Simulation summary

[PBEsol] Cs2MoOF5 (I4mm, No. 107): largest single-site spin moment (m_max) = 0.505 μ_B